Calculated properties

Compound; System; Functional; Remark; Result
second intermediate in the aqueous cleavage of the Si-O bond of Si(OH)2F-OSi(OH)3 (a cluster model of SiO2) by water (helped by H3PO4); "3 further explicit waters, etchant at 1 mol/L, associative path; at this point: adduct"; B3LYP-D4/C-PCM; -; silicon–oxygen separation along the bond to the leaving group 1.958 Å
Ru(0001) slab with an ordered (2×2) overlayer of O adatoms in threefold hcp positions (¼ monolayer); "C atom (bonded to 2 H and 2 C; 1.9 Å above the adsorbate-free surface's top heavy atom) of intact adsorbed butanal, surface concentration Γ = 0.99 nm⁻²"; PBEsol ΔSCF on r²SCAN+rVV10 geometries; not checked against measurements; core-level C 1s binding-energy shift (relative to C bonded to 2 H and 2 C in gaseous butanal, 1.50 and 1.52 Å from its heavy neighbours, after adding the adsorbate-free surface's work function) -1.57 eV
bilayer of GaSe-type In2SSe (Se-In-In-S from the bottom) on InSe sliding from AbbA BccB to AbbA CaaC stacking; stacking notation starts at the bottom, capitals mark anions, common in-plane lattice imposed on the layers; LDA; "not checked against measurements; the LDA lacks long-range dispersion"; interlayer binding energy (in AbbA CaaC stacking) 10.23 meV/Å²
an isolated pair of neutral Tc and Ru atoms; lowest electronic state found, relative to the separate atoms; scalar-relativistic r²SCAN; "not checked against measurements; r2SCAN's free Tc atom has a configuration that isn't the lowest in CCSD(T)"; "interaction energy ΔE_int at 1 Å 181.2 eV; interaction energy ΔE_int at 1.1 Å 106.8 eV; interaction energy ΔE_int at 1.2 Å 62.19 eV; interaction energy ΔE_int at 1.3 Å 35.07 eV; interaction energy ΔE_int at 1.4 Å 18.57 eV; interaction energy ΔE_int at 1.5 Å 8.619 eV"